Simulation summary

- bare TiN(100), TiI4 adsorbed, 1.16 nm² cell, gas at 10 Pa: transition-state theory on optB88-vdW//r2SCAN+rVV10 (remark: not checked against measurements) log10 of the equilibrium fractional coverage by the intact molecule at 250 °C, ignoring reactions 0.0
- amorphous SiO2 with 4.1×10¹⁴ OH/cm², pentakis(dimethylamido)tantalum adsorbed, A = 1.45 nm², P = 10 Pa: transition-state theory on rev-vdW-DF2//r2SCAN+rVV10 (remark: not checked against measurements; one patch of a glass that a learned potential made; the slab has a lower form) log10 of the equilibrium fractional coverage by the intact molecule at 250 °C, ignoring reactions -5.6